With rVV10, we obtain for Bi substituting for Pd in PdSiS3 (C2/m) (1 in 6) (remark: doubtful: the moment doesn't fit the electron count, so bands are partly filled on this k-mesh) a calculated maximum bandgap in the neighbourhood of the Fermi energy of 0.828 eV and a calculated energy of the lowest unoccupied state relative to the highest occupied state of 0.000 eV.
With PBEsol, we obtain for La2PtSe (P63/mmc) a lowest Γ-point phonon frequency excluding acoustic modes (imaginary reported as negative) of 35.45 1/cm.
Calculations on a (001) thin film of CsBH4 (thickness ≈ 14 Å, indices referred to the ordered cell, Cl substituted for the outermost H) with PBEsol yield a thickness excluding van der Waals radii of 13.60 Å and a shortest interatomic distance between a substituted site and the remainder of the film of 1.791 Å.
With PBEsol, we obtain for the (110) surface of B2 ScZn (Pm-3m) (7.0 Å film) an E_surf of 1.5 J m⁻².
With r2SCAN, we obtain for As substituting for Si (6-fold site) in TiTaSi (P31m) (1 in 9) a ΔE_sub of 0.0 eV.
With v2-sregTM, we obtain for a neutral Fe interstitial (Fe_i) in CaRuFeP2 (I-4m2) (25-atom supercell) an electronic DOS in a window of about ±0.4 eV centered on the Fermi energy of 0.428 states/eV per atom, a spin polarization around the Fermi energy of -4.54 %, a net μ_spin per cell of 1.361 Bohr magnetons and a max. atomic spin moment m_s of 1.155 Bohr magnetons.
With r2SCAN, we obtain for a neutral N-site vacancy (V_N) (site 1 of 2) in Hf8Al2C3N3 (P-3m1) (48-atom supercell) a mean radial displacement of the defect's first coordination shell (positive outward) of 0.023 Å and a maximum displacement of a host atom from its unrelaxed position of 0.046 Å.
With GW (G0W0 from r2SCAN), we obtain for a neutral Ga-site vacancy (V_Ga) (site 2 of 2) in Ga2B3N5 (Cm) (30-atom supercell) a calculated maximum bandgap in the neighbourhood of the Fermi energy of 2.181 eV and a calculated energy of the lowest unoccupied state relative to the highest occupied state of 0.855 eV.
With r2SCAN, we obtain for the (101) facet of Ag2In2Sn (P4/mbm) (6.1-Å-thick slab) (remark: doubtful) an electronic DOS in a window of about ±0.2 eV centered on the Fermi energy of 0.339 states/eV per atom.
Calculations on Cl substituting for B in AlB2-type TiB2 (P6/mmm) (1 in 16) with r2SCAN yield a ΔE_sub of 8.7 eV.
Calculations on Tl2TeCl4I2 (I4/m) with HSE06 yield a mean atomic volume of 35 Å³ per atom.
Calculations on the (010) surface of Li2BrI (Cm) (10.8 Å film) with r2SCAN+D3(BJ)-ATM yield a valence band maximum below the vacuum level of 6.9 eV.
Calculations on La2Cu3Ga6 (P-62m) with PET-OMat-S (machine-learned potential) yield a lowest Γ-point phonon frequency excluding acoustic modes (imaginary reported as negative) of 65.90 1/cm.
Calculations on the (110) facet of InBi (I4/m) (8.5-Å-thick slab) with r2SCAN (remark: doubtful) yield an electronic DOS in a window of about ±0.2 eV centered on the Fermi energy of 0.592 states/eV per atom.
With r2SCAN+rVV10, we obtain for a Pt-on-Ti substitution (Pt_Ti) in 1T-TiS2 (P-3m1) (substituted fraction x = 1/9) a ΔE_sub of 3.8 eV.
With r2SCAN, we obtain for LaLuO3 (R-3) a Voigt–Reuss–Hill shear modulus of 50.21 GPa, an E_VRH of 133.6 GPa, an elastic stiffness coefficient c11 of 238.5 GPa, an elastic stiffness coefficient c12 of 128.8 GPa, an elastic stiffness coefficient c13 of 88.75 GPa and an elastic stiffness coefficient c33 of 147.2 GPa.
Calculations on Zn4SiGeO8 (I-4) with rigid-ion Morse (force field) yield a Voigt–Reuss–Hill shear modulus of 41.30 GPa, an E_VRH of 112.6 GPa, a highest zone-center phonon frequency of the computed cell of 896.9 1/cm, an E_mix (ref. Zn2SiO4 and Zn2GeO4, both I-42d) of 4.748 meV per atom, a Poisson's ratio (Voigt–Reuss–Hill average) of 0.363 and a speed of sound (longitudinal, polycrystalline) of 6.217 km s⁻¹.
With SOGGA11, we obtain for a neutral Rh-site vacancy (V_Rh) (site 3 of 3) in RuRh2Ga3 (P-3m1) (36-atom supercell) an electronic DOS in a window of about ±0.4 eV centered on the Fermi energy of 0.316 states/eV per atom.
With PBEsol, we obtain for a sheet of Bi2Sb2S3Te3 an electron affinity χ of 5.0 eV.
Calculations on MgSc3In2 (P-3m1) with LDA yield a calculated VBM–CBM gap of 0.0 eV.
With r2SCAN, we obtain for neutral antisite Au on the Cu sublattice (Au_Cu) (next to 2 Ag, 3 Au, 2 Cu and 3 Sn) in AgAu3Cu2Sn2 (Pm) (32-atom supercell) an electronic DOS in a window of about ±0.4 eV centered on the Fermi energy of 0.315 states/eV per atom.
Calculations on Ta3Mo (Pmma) with r2SCAN yield an electronic DOS in a window of about ±0.4 eV centered on the Fermi energy of 0.921 states/eV per atom.
Calculations on a (110) thin film of HgSb2 (approx. thickness 10 Å, Bi instead of the outermost Sb) with TM yield a workfunction of 4.0 eV.
With r2SCAN, we obtain for Ca4Ru4B3C (I4mm) (remark: doubtful) a B_0 of 47 GPa.
With r2SCAN, we obtain for the (11-20) facet of TlPtAsO6 (P312) (10.2-Å-thick slab) a valence band maximum below the vacuum level of 7.1 eV.
With r2SCAN, we obtain for FePt4Zn (P4/mmm) an electronic DOS in a window of about ±0.2 eV centered on the Fermi energy of 0.487 states/eV per atom, a spin polarization around the Fermi energy of -28.38 % and a max. atomic spin moment m_s of 3.277 Bohr magnetons.
Calculations on HfNb2Mo8 (C2/m) with HSE12s+SOC yield an electronic DOS in a window of about ±0.4 eV centered on the Fermi energy of 0.493 states/eV per atom.
Calculations on the (001) facet of LaZrAs (P4/nmm) (8.2-Å-thick slab) with HSE06 yield a calculated VBM–CBM gap of 0.0 eV.
Calculations on a N-on-C substitution (N_C) (next to 1 Si and 3 Ti) in WTiSi3C5 (P3m1) (substituted fraction x = 1/20) with LAK (remark: doubtful: it includes the strain energy of another functional's geometry) yield a ΔE_sub of -2.5 eV.
Calculations on the (001) facet of Sc3Zn4Al2 (C2/m) (14.5-Å-thick slab) with PBEsol yield an E_surf of 1.3 J m⁻².
With r2SCAN+D3(BJ), we obtain for NbMo2S5Se (Cm) a mean interlayer spacing ⟨d⟩ of 6.077 Å.
Calculations on W2Sn2Te3S5 (P1) with rVV10 (remark: doubtful: the cells may differ in a second way, such as a distortion that only some of them made, so their differences needn't come from the stated change) yield an electronic DOS in a window of about ±0.4 eV centered on the Fermi energy of 0.466 states/eV per atom, a Voigt–Reuss–Hill shear modulus of 9.62 GPa and an E_VRH of 25.85 GPa.